MoPt2-type WPt2, uniaxially strained by -2.25% along [100], zero transverse strain
functional: r2SCAN meta-GGA
average DOS within approximately ±0.2 eV of the Fermi level: 0.518 states/eV per atom
avg. Fermi velocity vF: 6.093 10⁵ m/s
strain energy Es: 13.53 meV per atom
σ_uniaxial (tensile > 0): -13.48 GPa

CdScSe2 (P4/mmm)
functional: r2SCAN meta-GGA
resistivity–mean free path product in the basal plane: 14.01 10⁻¹⁶ Ω m²
ρλ figure of merit for c-axis transport: 19.52 10⁻¹⁶ Ω m²

RhZn2Al6 (P-62m)
functional: DFT-LDA
volume: 15.0 A^3/atom

Ti3C2N (P-3m1), +0.8% axial strain in the [1-100] direction
functional: r2SCAN meta-GGA
lowest optical-branch frequency at the BZ center (negative for an imaginary mode): 178.8 cm^-1

ordered Cs0.5K0.5H2N (Pm)
functional: PET-OMAD-S (machine-learned potential)
volume: 15.9 A^3/atom

CaMgW2O8 (I-4)
functional: TASK
me*: 2.99 m₀

InGa4AlP6 (P3m1)
functional: HSE06 hybrid DFT
incompressibility: 84 GPa

Ge3Si2C3 (Fmm2)
functional: r2SCAN meta-GGA
a-axis lattice constant: 6.695 angstrom
b-axis lattice constant: 6.782 angstrom
c-axis lattice parameter: 9.426 angstrom
theoretical density: 4.813 g/cm^3
mean nearest-neighbor separation: 1.993 angstrom

Sr2BeN2 (I4/mmm), constrained to the Ca2BeN2 lattice
functional: HSE06 hybrid DFT
theoretical smallest valence-to-conduction band gap at the same k-point: 2.063 eV

PNO (Cc)
functional: N12
volume: 12.9 A^3/atom

LaAgTe (P4/nmm)
functional: PET-OMat-S (machine-learned potential)
heat of formation: -0.93 eV atom⁻¹

Ti2N2O (I4/mmm)
functional: TM
volume: 14.3 A^3/atom

Fr2NbOF5 (I4mm), -3% uniaxial strain along [100]
functional: DFT (PBEsol)
remark: without LO-TO splitting
highest phonon wavenumber at q = 0 (without LO–TO splitting): 868 cm^-1

In5Ga2Sb3As4 (R3m)
functional: DFT-LDA
remark: doubtful: it includes the strain energy of another functional's geometry
heat of formation: -0.12 eV atom⁻¹

In3GaP3Bi (Pmm2)
functional: vdW-DF-C09
average DOS within approximately ±0.2 eV of the Fermi level: 0.047 states/eV per atom

Sr2GeI6 (R-3m)
functional: r2SCAN+D3(BJ)
hole effective mass mh* harmonically averaged over directions: 1.504 m₀